{"compound": "rocksalt CTi", "space_group": "Fm-3m", "system": "Li-for-Ti substitution", "method": "DFT-r2SCAN", "remark": "not checked against measurements", "defect relaxation volume [Å^3]": 0.9, "biaxial strain coefficient of the formation energy, (001) plane, tensile strain positive [meV/%]": -21, "∂E_form/∂ε for [100] uniaxial loading with free lateral relaxation, tensile strain positive [meV/%]": -9}
{"compound": "sapphire (Al2O3)", "system": "Pt interstitial defect, at the energy minimum of the migration path", "method": "DFT-r2SCAN", "remark": "depends on the cell's size; a rival form or path lies close; not checked against measurements", "defect relaxation volume for q = 0 [Å^3]": 25.3}
{"compound": "m-HfO2", "system": "Ta-for-Hf substitution next to an In-for-Hf substitution, energetically preferred configuration in each charge state", "method": "DFT-r2SCAN", "remark": "not checked against measurements", "ΔV_rel (q = -1, EF = EV) [Å^3]": 3.0, "V_rel (q = -1, EF = CBM) [Å^3]": 2.1}
{"compound": "c-Si", "system": "Na interstitial defect next to a substitutional Au dopant, energetically preferred configuration in each charge state", "method": "DD-r2SCAN", "remark": "the spin is unsure", "ΔV_rel (q = +1, EF = EV) [Å^3]": 16.8, "V_rel (q = +1, EF = CBM) [Å^3]": 14.1, "minimum dE_f/dε over defect orientations for biaxial tensile strain in the (001) plane, q = +1, EF at the VBM [meV/%]": -248, "maximum dE_f/dε over defect orientations for biaxial tensile strain in the (001) plane, q = +1, EF at the VBM [meV/%]": -73, "dE_f/dε for uniaxial stress ∥ [110] (ε > 0 in tension, q = +1, EF = E_VBM, min. over orientations) [meV/%]": -150, "max. dE_f/dε over orientations (uniaxial stress ∥ [110], tensile ε > 0, q = +1, EF = E_VBM) [meV/%]": -34}
{"compound": "HfZrO4", "space_group": "Pc", "system": "Al on Zr's site next to Ta on Hf's site, an ordered alloy, in its lowest form at each charge", "method": "DD-r2SCAN", "remark": "not checked against measurements", "defect relaxation volume for q = 0 [Å^3]": -6.6, "formation energy sensitivity to equibiaxial tensile strain in the (001) plane for the defect with charge 0, ∂E_form/∂ε [meV/%]": 128, "∂E_form/∂ε for [100] uniaxial loading with free lateral relaxation, tensile strain positive, charge 0 [meV/%]": -11}
{"compound": "zincblende SZn", "space_group": "F-43m", "system": "Sc-for-Zn substitution, energetically preferred configuration in each charge state", "method": "DFT-r2SCAN", "remark": "not checked against measurements", "ΔV_rel (q = +1, EF = EV) [Å^3]": 13.4, "V_rel (q = +1, EF = CBM) [Å^3]": 22.8, "change in formation energy per unit tensile biaxial strain in the (001) plane for charge state +1 with the Fermi level at the valence band maximum [meV/%]": -53, "linear coefficient of E_f(ε) for uniaxial stress in the [110] direction, ε > 0 in tension, charge state +1, εF at the VBM [meV/%]": -27}
{"compound": "rutile GeO2", "space_group": "P4_2/mnm", "system": "Mo interstitial defect, at the energy minimum of the migration path", "method": "DFT-r2SCAN", "remark": "a rival form or path lies close; not checked against measurements", "ΔV_rel (q = +2, EF = EV) [Å^3]": 31.1, "V_rel (q = +2, EF = CBM) [Å^3]": 47.6}
{"compound": "cubic In2O3", "system": "Zn-for-In substitution next to a Mg-for-In substitution, energetically preferred configuration in each charge state", "method": "DD-r2SCAN", "remark": "the pair may not be bound; not checked against measurements", "ΔV_rel (q = -2, EF = EV) [Å^3]": -6.0, "V_rel (q = -2, EF = CBM) [Å^3]": -17.3, "minimum dE_f/dε over defect orientations for biaxial tensile strain in the (001) plane, q = -2, EF at the VBM [meV/%]": 66, "maximum dE_f/dε over defect orientations for biaxial tensile strain in the (001) plane, q = -2, EF at the VBM [meV/%]": 70, "dE_f/dε for uniaxial stress ∥ [110] (ε > 0 in tension, q = -2, EF = E_VBM, min. over orientations) [meV/%]": 17, "max. dE_f/dε over orientations (uniaxial stress ∥ [110], tensile ε > 0, q = -2, EF = E_VBM) [meV/%]": 31}
{"compound": "cubic C", "space_group": "Fd-3m", "system": "substitutional Be dopant next to a substitutional B dopant, energetically preferred configuration in each charge state", "method": "DFT-r2SCAN", "remark": "the pair may not be bound", "ΔV_rel (q = -2, EF = EV) [Å^3]": 5.9, "V_rel (q = -2, EF = CBM) [Å^3]": 4.3, "change in formation energy per unit tensile biaxial strain in the (001) plane for charge state -2 with the Fermi level at the valence band maximum [meV/%]": -297, "dE_f/dε for uniaxial stress ∥ [110] (ε > 0 in tension, q = -2, EF = E_VBM, min. over orientations) [meV/%]": -180, "max. dE_f/dε over orientations (uniaxial stress ∥ [110], tensile ε > 0, q = -2, EF = E_VBM) [meV/%]": -113}
{"compound": "c-AsB", "system": "Be-for-B substitution, energetically preferred configuration in each charge state", "method": "DFT-r2SCAN", "remark": "not checked against measurements", "ΔV_rel (q = -1, EF = EV) [Å^3]": 5.4, "V_rel (q = -1, EF = CBM) [Å^3]": 6.5, "change in formation energy per unit tensile biaxial strain in the (001) plane for charge state -1 with the Fermi level at the valence band maximum [meV/%]": -73, "linear coefficient of E_f(ε) for uniaxial stress in the [110] direction, ε > 0 in tension, charge state -1, εF at the VBM [meV/%]": -36}
{"compound": "cubic O3Y2", "space_group": "Ia-3", "system": "Pd interstitial defect, at the energy minimum of the migration path", "method": "DFT-PBEsol", "remark": "a rival form or path lies close; not checked against measurements", "defect relaxation volume for q = 0 [Å^3]": 15.7}
{"compound": "TaSi2", "space_group": "P6222", "system": "S trapped at a vacancy of Si, S next to 5 Ta and 7 Si", "method": "DFT-r2SCAN", "remark": "rough, from a coarse k-mesh", "defect relaxation volume [Å^3]": 0.0}
{"compound": "wurtzite GaN", "system": "N interstitial next to a Mn-for-Ga substitution, energetically preferred configuration in each charge state", "method": "DD-r2SCAN", "remark": "not checked against measurements", "ΔV_rel (q = +1, EF = EV) [Å^3]": 10.7, "V_rel (q = +1, EF = CBM) [Å^3]": 16.7, "change in formation energy per unit tensile biaxial strain in the (001) plane for charge state +1 with the Fermi level at the valence band maximum [meV/%]": -319, "dE_f/dε for uniaxial stress ∥ [100] (ε > 0 in tension, q = +1, EF = E_VBM, min. over orientations) [meV/%]": -141, "max. dE_f/dε over orientations (uniaxial stress ∥ [100], tensile ε > 0, q = +1, EF = E_VBM) [meV/%]": -72}
{"compound": "hexagonal N6Ta5", "space_group": "P6_3/mcm", "system": "C interstitial defect, ground-state configuration, C kicks out N and occupies its site, 1 N neighbours, host N off lattice sites", "method": "DFT-r2SCAN", "remark": "the real crystal is probably full of vacancies, unlike this ideal one; rough, from a coarse k-mesh", "defect relaxation volume [Å^3]": 7.1}
{"compound": "diamond-cubic Ge", "space_group": "Fd-3m", "system": "Cd on Ge's site, in its lowest form at each charge", "method": "DD-r2SCAN", "ΔV_rel (q = -1, EF = EV) [Å^3]": 11.1, "V_rel (q = -1, EF = CBM) [Å^3]": 3.4, "change in formation energy per unit tensile biaxial strain in the (001) plane for charge state -1 with the Fermi level at the valence band maximum [meV/%]": -67, "dE_f/dε for uniaxial stress ∥ [110] (ε > 0 in tension, q = -1, EF = E_VBM, min. over orientations) [meV/%]": -58, "max. dE_f/dε over orientations (uniaxial stress ∥ [110], tensile ε > 0, q = -1, EF = E_VBM) [meV/%]": -8}
{"compound": "cubic NZr", "space_group": "Fm-3m", "system": "S interstitial defect, energetically preferred kick-out site, S on the N site with the N atom pushed off-lattice, S coordinated by 6 Zr", "method": "DFT-r2SCAN", "remark": "rough, from a coarse k-mesh", "defect relaxation volume [Å^3]": 24.0}
{"compound": "zincblende InP", "space_group": "F-43m", "system": "S-for-P substitution next to a Mg-for-In substitution, energetically preferred configuration in each charge state", "method": "DFT-HSE06", "defect relaxation volume for q = 0 [Å^3]": -2.6, "formation energy sensitivity to equibiaxial tensile strain in the (001) plane for the defect with charge 0, ∂E_form/∂ε [meV/%]": 10, "strain derivative of the defect formation energy for uniaxial stress along [110] (tensile strain positive), charge state 0, minimum over defect orientations [meV/%]": 4, "highest slope of formation energy vs. tensile strain among defect orientations, uniaxial stress along [110], charge 0 [meV/%]": 6}
{"compound": "4H-CSi", "system": "Ga-for-Si substitution next to a Cl-for-C substitution, energetically preferred configuration in each charge state", "method": "DD-r2SCAN", "remark": "not checked against measurements", "ΔV_rel (q = +2, EF = EV) [Å^3]": 13.3, "V_rel (q = +2, EF = CBM) [Å^3]": 14.3, "change in formation energy per unit tensile biaxial strain in the (001) plane for charge state +2 with the Fermi level at the valence band maximum [meV/%]": -424, "dE_f/dε for uniaxial stress ∥ [100] (ε > 0 in tension, q = +2, EF = E_VBM, min. over orientations) [meV/%]": -189, "max. dE_f/dε over orientations (uniaxial stress ∥ [100], tensile ε > 0, q = +2, EF = E_VBM) [meV/%]": -159}
{"compound": "β-Ga2O3", "space_group": "C2/m", "system": "Zr on Ga's site next to interstitial O, in its lowest form at each charge", "method": "DD-r2SCAN", "remark": "the pair may not be bound; not checked against measurements", "ΔV_rel (q = +2, EF = EV) [Å^3]": 16.0, "V_rel (q = +2, EF = CBM) [Å^3]": 30.3}
{"compound": "low quartz (O2Si)", "system": "S-for-O substitution next to an Al-for-Si substitution, energetically preferred configuration in each charge state", "method": "DFT-HSE06", "remark": "not checked against measurements", "defect relaxation volume for q = 0 [Å^3]": 23.0}
{"compound": "wurtzite AlN", "space_group": "P6_3mc", "system": "Y-for-Al substitution next to a B-for-Al substitution, energetically preferred configuration in each charge state", "method": "DFT-r2SCAN", "remark": "not checked against measurements", "defect relaxation volume for q = 0 [Å^3]": 5.9, "formation energy sensitivity to equibiaxial tensile strain in the (001) plane for the defect with charge 0, ∂E_form/∂ε [meV/%]": -252, "strain derivative of the defect formation energy for uniaxial stress along [100] (tensile strain positive), charge state 0, minimum over defect orientations [meV/%]": -139, "highest slope of formation energy vs. tensile strain among defect orientations, uniaxial stress along [100], charge 0 [meV/%]": 7}
{"compound": "hexagonal La2O3", "space_group": "P-3m1", "system": "N-for-O substitution next to an Al-for-La substitution, energetically preferred configuration in each charge state", "method": "DFT-r2SCAN", "remark": "not checked against measurements", "ΔV_rel (q = -1, EF = EV) [Å^3]": -2.6, "V_rel (q = -1, EF = CBM) [Å^3]": -2.9, "change in formation energy per unit tensile biaxial strain in the (001) plane for charge state -1 with the Fermi level at the valence band maximum [meV/%]": 138, "dE_f/dε for uniaxial stress ∥ [100] (ε > 0 in tension, q = -1, EF = E_VBM, min. over orientations) [meV/%]": 25, "max. dE_f/dε over orientations (uniaxial stress ∥ [100], tensile ε > 0, q = -1, EF = E_VBM) [meV/%]": 27}
{"compound": "TiAlN2", "space_group": "I41/amd", "system": "Cl trapped at a vacancy of Al, Cl next to 6 N and 3 Ti and 1 Al, one Ti atom moved from its own site to a site of Al", "method": "DFT-r2SCAN", "remark": "rough, from a coarse k-mesh", "defect relaxation volume [Å^3]": 13.0}
{"compound": "Zr4Al3", "space_group": "P6/mmm", "system": "O at a vacancy of Al near Al on Zr's site, replacing one 2d Zr atom", "method": "DFT-r2SCAN", "ΔV_rel, 189-site supercell [Å^3]": -6.4, "distance from the point-defect atom to the closest zirconium atom [Å]": 2.04, "Bader net charge of the oxygen atom forming the defect [e]": -1.36}